Within r²SCAN+D3(BJ)-ATM, SrTiSi2O7 in Cmcm (+1.5% uniaxial strain along [001]) is found to have a lowest zone-centre optic mode frequency (negative when imaginary) of 75.11 cm^-1, an orientationally averaged electronic relative permittivity ε_r,∞ of 3.092 and a long-wavelength index of refraction (isotropic average) of 1.758.